DFT results

Within transition-state theory on rev-vdW-DF2//r2SCAN+rVV10, the reaction O-SiHMe2* + H2O → O-SiMe2(OH)* + H2 (co-reactant's ligand exchange; following O-H* + SiH2Me2 → O-SiHMe2* + H2; the grafted Si is bonded to one O of the surface) on amorphous SiO2 with 4.1 OH per nm² (1.45 nm² cell) (remark: r2SCAN+rVV10 missed its lab check on barriers; one patch of a glass that a learned potential made) is found to have a log10 of the rate of crossing the barrier in s⁻¹ (from the gas at 1 Torr, per free site, 100 °C) of -9.4, a log10 of the rate of crossing the barrier in s⁻¹ (from the gas at 1 Torr, per free site, 200 °C) of -7.4, a log10 of the rate of crossing the barrier in s⁻¹ (from the gas at 1 Torr, per free site, 300 °C) of -6.0, a log10 of the rate of crossing the barrier in s⁻¹ (from the gas at 1 Torr, per free site, 400 °C) of -5.0, a log10 of the rate constant of crossing the barrier in s⁻¹ (from the adsorbed state, 100 °C) of -4.9 and a log10 of the rate constant of crossing the barrier in s⁻¹ (from the adsorbed state, 200 °C) of -1.7. Within transition-state theory on rev-vdW-DF2//r2SCAN+rVV10, the reaction Si3H8(g) + H* → SiH3* + Si2H6(g) (exchange with a surface group; the molecule's Si atom gives one of its own H atoms to the leaving group, and takes the surface's) at a surface Si atom on H-terminated Si(001)-(2×1) under −1.5% biaxial strain (2.29 nm² simulation cell) (remark: not checked against measurements; a higher saddle may lie on the way) is found to have a log10 of the rate of crossing the barrier in s⁻¹ (from the gas at 1 Torr, per free site, 400 °C) of -9.1, a log10 of the rate of crossing the barrier in s⁻¹ (from the gas at 1 Torr, per free site, 600 °C) of -6.7, a log10 of the rate of crossing the barrier in s⁻¹ (from the gas at 1 Torr, per free site, 800 °C) of -5.1, a log10 of the rate of crossing the barrier in s⁻¹ (from the gas at 1 Torr, per free site, 1000 °C) of -4.0, a log10 of the rate constant of crossing the barrier in s⁻¹ (from the adsorbed state, 400 °C) of 0.0 and a log10 of the rate constant of crossing the barrier in s⁻¹ (from the adsorbed state, 600 °C) of 3.0. The etch step (*Ge)(*GeH)(*Si)Si(OH) + HF(g) → (*Ge)(*GeH)SiF(OH) + *SiH (HF breaking the Si-Si back bond) on Si0.5Ge0.5(100) surface with OH on the Si atom and H on the Ge atom of every dimer, on alternating sides of the dimer row (reacting Si initially bonded to O (1.66 Å), Si (2.36 Å), Ge (2.40 Å) and Ge (2.47 Å), breaking the 2.36 Å bond, cell area 1.22 nm²) was studied in transition-state theory on r2SCAN+rVV10 (remark: this method missed its lab check on barriers; one random arrangement of the alloy), where its log10 of the rate of crossing the barrier in s⁻¹ (from the gas at 1 Torr, per free site, 250 °C) equals -6.5, its log10 of the rate of crossing the barrier in s⁻¹ (from the gas at 1 Torr, per free site, 600 °C) equals -2.8, its log10 of the rate constant of crossing the barrier in s⁻¹ (from the adsorbed state, 25 °C) equals -14.6, its log10 of the rate constant of crossing the barrier in s⁻¹ (from the adsorbed state, 250 °C) equals -2.9 and its log10 of the rate constant of crossing the barrier in s⁻¹ (from the adsorbed state, 600 °C) equals 3.4.